{"formula": "the reaction SiN* → N* + Si* on Mo(110)", "xc": "harmonic transition-state theory on r2SCAN+rVV10//rev-vdW-DF2", "remark": "the same calculation in rev-vdW-DF2 missed its lab check on barriers", "log10(kf/s⁻¹) at 200 °C": 9.8, "log10(kf/s⁻¹) at 300 °C": 10.3, "log10(kf/s⁻¹) at 400 °C": 10.7, "log10 of the reverse reaction rate per site in s⁻¹ at unit coverages and 300 °C": 5.6}
{"formula": "gas-phase ion-pair formation e⁻ + CaMe2 → CaMe⁺ + CH3⁻ + e⁻", "xc": "B2GP-PLYP-D3(BJ)//ωB97X-D3(BJ)", "remark": "not checked against measurements", "Eth (thermochemical, 0 K) [eV]": 7.56}